Calculated properties

1. Sc2ZnZr in P4/mmm, No. 123: r²SCAN (remark: metallic, and in good metals electrons carry most of the heat) electronic thermal conductivity by Wiedemann Franz at 300 K (PBEsol) 11 W/(m K), bulk over shear modulus 1.71, longitudinal sound speed 5.25 km/s, transverse sound speed 3.01 km/s, mean sound speed 3.34 km/s, Debye temperature 359 K, minimum lattice thermal conductivity 0.82 W/(m K)
2. SiTc in P213, No. 198: r²SCAN (remark: metallic, and in good metals electrons carry most of the heat) electronic thermal conductivity by Wiedemann Franz at 300 K 11 W/(m K), bulk over shear modulus 2.24, longitudinal sound speed 7.01 km/s, transverse sound speed 3.71 km/s, mean sound speed 4.15 km/s, Debye temperature 521 K, minimum lattice thermal conductivity 1.4 W/(m K)
3. Sc2MgHf in P4/mmm: r²SCAN (remark: metallic, and in good metals electrons carry most of the heat) electronic thermal conductivity by Wiedemann Franz at 300 K 13 W/(m K), bulk over shear modulus 1.68, longitudinal sound speed 4.66 km/s, transverse sound speed 2.68 km/s, mean sound speed 2.98 km/s, Debye temperature 310 K, minimum lattice thermal conductivity 0.68 W/(m K)
4. BaGaInPd in R3m, No. 160: r²SCAN (remark: metallic, and in good metals electrons carry most of the heat) electronic thermal conductivity by Wiedemann Franz at 300 K 11 W/(m K), bulk over shear modulus 2.40, longitudinal sound speed 3.48 km/s, transverse sound speed 1.80 km/s, mean sound speed 2.02 km/s, Debye temperature 200 K, minimum lattice thermal conductivity 0.44 W/(m K)